According to r²SCAN+rVV10, one CO molecule in borophosphosilicate glass (Si28B6P4O75, B:P:Si = 3:2:14) (at the migration bottleneck of one glass model, inside a ring with 7 Si, 2 B and 9 O members, centred 2.34 Å from the nearest atom before gas insertion, tightest contact 2.61 Å from guest C to host O) (remark: not checked against measurements; the glass is a bond-switching model) has a permeation energy barrier ΔE_perm (top of the easiest pathway through the glass, with the free gas as zero) of 0.42 eV, an activation energy for diffusion, from the most stable site to the top of the easiest path through the glass of 0.73 eV and a zero-point energy correction to the permeation barrier of 0.05 eV.
According to rev-vdW-DF2 on r²SCAN+rVV10 geometries, one H2O molecule in a-SiOₓ (x = 1.5, Si44O66 model) (at the bottleneck of one simulation cell, within a ring of 6 Si and 6 O, centered 2.13 Å from the nearest atom of the unperturbed glass, shortest contact H···O 1.79 Å) (remark: not checked against measurements; the glass is a bond-switching model) has a permeation energy barrier ΔE_perm (top of the easiest pathway through the glass, with the free gas as zero) of 0.71 eV and an activation energy for diffusion, from the most stable site to the top of the easiest path through the glass of 1.28 eV.
At the rev-vdW-DF2 on r²SCAN+rVV10 geometries level, one Kr atom in AlN in the amorphous state (single-cell bottleneck, center-to-nearest-atom distance 1.99 Å in the pristine glass, closest approach 2.35 Å between Kr and Al) (remark: not checked against measurements; a learned potential made the glass; bonds of the glass change; a lower path may be missing) shows a permeation energy barrier ΔE_perm (top of the easiest pathway through the glass, with the free gas as zero) of 8.44 eV and an activation energy for diffusion, from the most stable site to the top of the easiest path through the glass of 4.14 eV.
At the r²SCAN on r²SCAN+rVV10 geometries level, one N2 molecule in a-SiO2 with a low mass density (single-cell bottleneck, center-to-nearest-atom distance 2.66 Å in the pristine glass, closest approach 2.74 Å between N and O) (remark: not checked against measurements; the glass is a bond-switching model; what the saddle joins is unconfirmed; the barrier is only a lower bound for its path; one of the path's saddles is unconfirmed, so the barrier may be too low) shows a permeation energy barrier ΔE_perm (top of the easiest pathway through the glass, with the free gas as zero) of 0.14 eV and an activation energy for diffusion, from the most stable site to the top of the easiest path through the glass of 0.22 eV.
At the rev-vdW-DF2 on r²SCAN+rVV10 geometries level, one Kr atom in amorphous hydrogenated silicon nitride (SiN:H) with 20 atomic percent hydrogen (simulation cell Si44N62H26) (diffusion bottleneck in one simulation cell, ring of 7 Si + 7 N, center 1.71 Å from the nearest unperturbed host atom, closest contact d(Kr–H) = 2.42 Å) (remark: not checked against measurements; the glass is a bond-switching model; bonds of the glass change) shows a permeation energy barrier ΔE_perm (top of the easiest pathway through the glass, with the free gas as zero) of 4.06 eV and an activation energy for diffusion, from the most stable site to the top of the easiest path through the glass of 3.23 eV.
At the r²SCAN on r²SCAN+rVV10 geometries level, one He atom in amorphous ZrSiO4 (at one cell's bottleneck, in a ring of 2 Zr, 4 Si and 6 O atoms, centred 1.8 Å from the nearest atom of the undisturbed glass, closest contact He to O 2.10 Å) (remark: the same calculation in r2SCAN+rVV10 missed its lab check on average over such films; a learned potential made the glass) shows a permeation energy barrier ΔE_perm (top of the easiest pathway through the glass, with the free gas as zero) of 1.08 eV and an activation energy for diffusion, from the most stable site to the top of the easiest path through the glass of 0.99 eV.
At the r²SCAN+rVV10 level, one Ar atom in a-SiBCN containing 8 at.% H (Si28B24N54C8H10 cell) (migration bottleneck in a single cell, within a ring of 5 Si, 4 B, 1 C and 8 N, nearest atom of the unperturbed glass 1.71 Å from the center, Ar–H the shortest contact at 1.91 Å) (remark: not checked against measurements; the glass is a bond-switching model) shows a permeation energy barrier ΔE_perm (top of the easiest pathway through the glass, with the free gas as zero) of 0.67 eV, an activation energy for diffusion, from the most stable site to the top of the easiest path through the glass of 0.98 eV and a zero-point energy correction to the permeation barrier of 0.02 eV.
According to rev-vdW-DF2 on r²SCAN+rVV10 geometries, one NO molecule in amorphous SiCN:H dielectric whose H atomic fraction is 21% (represented by Si46N32C26H28) (single-cell bottleneck, center-to-nearest-atom distance 1.83 Å in the pristine glass, closest approach 1.93 Å between O and H) (remark: not checked against measurements; the glass is a bond-switching model; the search can miss sites where the gas takes an electron or reacts; for the intact gas, which may also react with the glass; the gas reacts beyond the saddle) has a permeation energy barrier ΔE_perm (top of the easiest pathway through the glass, with the free gas as zero) of 0.93 eV and an activation energy for diffusion, from the most stable site to the top of the easiest path through the glass of 1.30 eV.
According to PBE0-D3(BJ) on r²SCAN+rVV10 geometries, one Cl2 molecule in Si32C16O48H32 model of organosilicate glass (SiCOH) in which one bridge in four is CH2 (one cell's bottleneck, ring composition 8 Si, 1 C, 7 O, center 1.45 Å from the nearest unperturbed host atom, shortest guest–host distance 2.40 Å (Cl–H)) (remark: not checked against measurements; the glass is a bond-switching model; for the intact gas, which may also react with the glass) has a permeation energy barrier ΔE_perm (top of the easiest pathway through the glass, with the free gas as zero) of 0.74 eV and an activation energy for diffusion, from the most stable site to the top of the easiest path through the glass of 1.24 eV.
At the PBE0-D3(BJ) on r²SCAN+rVV10 geometries level, one Kr atom in organosilicate glass (SiCOH) with one methyl group to three Si (modelled as Si30C10O55H30) (at one cell's bottleneck, centred 1.52 Å from the nearest atom of the undisturbed glass, closest contact Kr to H 2.78 Å) (remark: not checked against measurements; the glass is a bond-switching model) shows a permeation energy barrier ΔE_perm (top of the easiest pathway through the glass, with the free gas as zero) of 0.11 eV and an activation energy for diffusion, from the most stable site to the top of the easiest path through the glass of 0.36 eV.
At the rev-vdW-DF2 on r²SCAN+rVV10 geometries level, one Xe atom in amorphous SiCN:H dielectric whose H atomic fraction is 39% (represented by Si36N22C28H54) (remark: not checked against measurements; the glass is a bond-switching model) shows a median permeation barrier over 5 cells (highest point on the lowest-barrier path through the glass, relative to the free gas) of 1.55 eV and a median migration energy E_m of 5 model cells (deepest site to the peak of the lowest-barrier path across the glass) of 1.41 eV.
According to r²SCAN on r²SCAN+rVV10 geometries, one HF molecule in Si4O5N2 in the amorphous state (bottleneck of one supercell, Si6N3O3 ring, centered 2.16 Å from the nearest atom of the pristine host, shortest guest–host distance 1.48 Å for H···N) (remark: not checked against measurements; a learned potential made the glass; for the intact gas, which may also react with the glass) has a permeation energy barrier ΔE_perm (top of the easiest pathway through the glass, with the free gas as zero) of 0.77 eV and an activation energy for diffusion, from the most stable site to the top of the easiest path through the glass of 1.27 eV.
According to r²SCAN+rVV10, one N2 molecule in hydrogenated amorphous silicon carbide (SiC:H) with 42% H (modelled as Si40C44H60) (at one cell's bottleneck, centred 1.39 Å from the nearest atom of the undisturbed glass, closest contact N to H 2.11 Å) (remark: not checked against measurements; the glass is a bond-switching model) has a permeation energy barrier ΔE_perm (top of the easiest pathway through the glass, with the free gas as zero) of 1.08 eV, an activation energy for diffusion, from the most stable site to the top of the easiest path through the glass of 1.26 eV and a zero-point energy correction to the permeation barrier of 0.05 eV.
According to r²SCAN+rVV10, one N2 molecule in a-C:H with 36 at.% H (modeled as C96H54) (bottleneck of one supercell, 26-atom C ring, centered 1.4 Å from the nearest atom of the pristine host, shortest guest–host distance 1.69 Å for N···H) (remark: not checked against measurements; the glass is a bond-switching model; for the intact gas, which may also react with the glass) has a permeation energy barrier ΔE_perm (top of the easiest pathway through the glass, with the free gas as zero) of 2.26 eV, an activation energy for diffusion, from the most stable site to the top of the easiest path through the glass of 2.56 eV and a zero-point energy correction to the permeation barrier of 0.07 eV.
According to PBE0-D3(BJ) on r²SCAN+rVV10 geometries, one HCl molecule in amorphous porous organosilicate (SiCOH) with a 2:3 molar ratio of methyl groups to silicon (Si27C18O45H54 structural model) (at one supercell's bottleneck, with a closest H–H contact of 2.12 Å and its centre 3.18 Å from the nearest atom of the empty host) (remark: not checked against measurements; the glass is a bond-switching model; the top is approximate, as no saddle converged) has a permeation energy barrier ΔE_perm (top of the easiest pathway through the glass, with the free gas as zero) of -0.20 eV and an activation energy for diffusion, from the most stable site to the top of the easiest path through the glass of 0.22 eV.
According to r²SCAN+rVV10, one H2 molecule in amorphous Ta2O5 (at one cell's bottleneck, in a ring of 5 Ta and 5 O atoms, centred 1.69 Å from the nearest atom of the undisturbed glass, closest contact H to O 1.92 Å) (remark: not checked against measurements; a learned potential made the glass) has a permeation energy barrier ΔE_perm (top of the easiest pathway through the glass, with the free gas as zero) of 1.49 eV, an activation energy for diffusion, from the most stable site to the top of the easiest path through the glass of 1.45 eV and a zero-point energy correction to the permeation barrier of 0.19 eV.
At the r²SCAN+rVV10 level, one CO molecule in amorphous SiO2 with one OH group per six Si atoms (Si36O75H6 model) (remark: not checked against measurements; the glass is a bond-switching model; in some cells one of the path's saddles is unconfirmed, so the barrier may be too low, or what the saddle joins is unconfirmed, or the top is approximate, as no saddle converged) shows a median permeation barrier over 5 cells (highest point on the lowest-barrier path through the glass, relative to the free gas) of 0.59 eV, a permeation activation energy E_P including zero-point energy (highest point of the easiest path across the glass, gas-phase reference, 5-cell median) of 0.63 eV, a median migration energy E_m of 5 model cells (deepest site to the peak of the lowest-barrier path across the glass) of 0.93 eV and a diffusion barrier height ΔE‡ + ΔZPE (highest point of the easiest path through the glass minus the lowest site, median of 5 cells) of 0.93 eV.
According to r²SCAN+rVV10, one Kr atom in glassy phosphosilicate network of composition Si32P4O74 with 0.125 P atoms per Si (at the migration bottleneck of one glass model, inside a ring with 11 Si, 1 P and 12 O members, centred 2.07 Å from the nearest atom before gas insertion, tightest contact 2.65 Å from guest Kr to host O) (remark: not checked against measurements; the glass is a bond-switching model) has a permeation energy barrier ΔE_perm (top of the easiest pathway through the glass, with the free gas as zero) of 1.37 eV, an activation energy for diffusion, from the most stable site to the top of the easiest path through the glass of 1.70 eV and a zero-point energy correction to the permeation barrier of 0.02 eV.
At the r²SCAN on r²SCAN+rVV10 geometries level, one Kr atom in amorphous HfSiO4 (at one cell's bottleneck, in a ring of 3 Hf, 4 Si and 7 O atoms, centred 1.94 Å from the nearest atom of the undisturbed glass, closest contact Kr to O 2.53 Å) (remark: not checked against measurements; a learned potential made the glass; bonds of the glass change) shows a permeation energy barrier ΔE_perm (top of the easiest pathway through the glass, with the free gas as zero) of 3.04 eV and an activation energy for diffusion, from the most stable site to the top of the easiest path through the glass of 2.48 eV.
At the r²SCAN+rVV10 level, one Ne atom in Si2N2O in the amorphous state (at the migration bottleneck of one glass model, inside a ring with 7 Si, 6 N and 1 O members, centred 1.86 Å from the nearest atom before gas insertion, tightest contact 2.14 Å from guest Ne to host O) (remark: not checked against measurements; a learned potential made the glass) shows a permeation energy barrier ΔE_perm (top of the easiest pathway through the glass, with the free gas as zero) of 1.74 eV, an activation energy for diffusion, from the most stable site to the top of the easiest path through the glass of 1.68 eV and a zero-point energy correction to the permeation barrier of 0.04 eV.
At the PBE0-D3(BJ) on r²SCAN+rVV10 geometries level, one Kr atom in ZrO2 in the amorphous state (at the bottleneck of one simulation cell, within a ring of 5 Zr and 5 O, centered 1.79 Å from the nearest atom of the unperturbed glass, shortest contact Kr···O 2.52 Å) (remark: not checked against measurements; a learned potential made the glass; bonds of the glass change; a lower path may be missing) shows a permeation energy barrier ΔE_perm (top of the easiest pathway through the glass, with the free gas as zero) of 5.53 eV and an activation energy for diffusion, from the most stable site to the top of the easiest path through the glass of 3.82 eV.
At the r²SCAN on r²SCAN+rVV10 geometries level, one H2 molecule in amorphous TiO2 (at one cell's bottleneck, in a ring of 5 Ti and 5 O atoms, centred 1.11 Å from the nearest atom of the undisturbed glass, closest contact H to O 1.98 Å) (remark: not checked against measurements; a learned potential made the glass; for the intact gas, which may also react with the glass) shows a permeation energy barrier ΔE_perm (top of the easiest pathway through the glass, with the free gas as zero) of 1.57 eV and an activation energy for diffusion, from the most stable site to the top of the easiest path through the glass of 1.27 eV.
According to r²SCAN on r²SCAN+rVV10 geometries, one CH4 molecule in amorphous SiOC (9 at.% C, no H, modeled as Si42C10O64) (at the migration bottleneck of one glass model, inside a ring with 10 Si, 1 C and 9 O members, centred 2.34 Å from the nearest atom before gas insertion, tightest contact 2.04 Å from guest H to host O) (remark: not checked against measurements; the glass is a bond-switching model) has a permeation energy barrier ΔE_perm (top of the easiest pathway through the glass, with the free gas as zero) of 1.44 eV and an activation energy for diffusion, from the most stable site to the top of the easiest path through the glass of 1.54 eV.
At the r²SCAN+rVV10 level, one H2 molecule in TiSi2O6 in the amorphous state (at the migration bottleneck of one glass model, inside a ring with 3 Ti, 4 Si and 7 O members, centred 2.22 Å from the nearest atom before gas insertion, tightest contact 2.05 Å from guest H to host O) (remark: not checked against measurements; a learned potential made the glass) shows a permeation energy barrier ΔE_perm (top of the easiest pathway through the glass, with the free gas as zero) of 0.34 eV, an activation energy for diffusion, from the most stable site to the top of the easiest path through the glass of 0.53 eV and a zero-point energy correction to the permeation barrier of 0.14 eV.